First-principles data

Task: estimate the PBEsol ΔSCF on r2SCAN+rVV10 geometries result for a surface O atom (bonded to H and 2 La, and to Zr of the adsorbate; 0.2 Å above the adsorbate-free surface's top heavy atom) beside the adsorbed product of the step O-Zr(NEtMe)3* + H2O → O-Zr(NEtMe)2(OH)* + HNEtMe (earlier: Zr(NEtMe)4 binds at O-H and loses NEtMe as HNEtMe) on hydroxyl-covered hexagonal La₂O₃(0001) bearing 10.0 OH groups per square nanometer (coverage 0.83 per nm²) (remark: its lab check passed, but had no case like this; one of several forms of this termination; the surface is metastable, as it has a lower form; the product may have lower forms; a little less sure, as it converged slowly).
Answer: core-level O 1s binding energy (from the vacuum level of the adsorbate-free surface, calibrated to one measured line) 534.90 eV

Task: estimate the DD-r2SCAN result for the (Ge_Si + O_C) complex in 4H-silicon carbide [P6₃mc] (in its lowest form at each charge) (remark: not checked against measurements).
Answer: relaxation volume (charge +1, Fermi level at the valence band top) 3.6 Å³, relaxation volume (charge +1, Fermi level at the conduction band bottom) 4.1 Å³, slope of the formation energy with tensile biaxial strain in the (001) plane (charge +1, Fermi level at the valence band top) -166 meV/%, slope of the formation energy with tensile strain under uniaxial stress along [100] (charge +1, Fermi level at the valence band top, minimum over orientations) -99 meV/% and slope of the formation energy with tensile strain under uniaxial stress along [100] (charge +1, Fermi level at the valence band top, maximum over orientations) 0 meV/%

Task: estimate the DD-r2SCAN result for Ba on Zr's site in monoclinic ZrO2 [P21/c] (net spin 1 μB at charge -1 and 0 μB at charge -2) (remark: one charge is never the lowest (negative U); such values missed their lab check).
Answer: vertical emission energy if radiative (electron capture at charge -1) 2.47 eV and vertical photoionization energy (electron release from charge -2) 5.44 eV

Q: What does optB88-vdW//rev-vdW-DF2 give for the elementary step Hf(NH₃)F₄* → HfF₄* + NH₃* on HfN(100) with mixed Hf/N termination (remark: the same calculation in rev-vdW-DF2 missed its lab check)?
A: The activation barrier from the adsorbed reactant is 1.02 eV.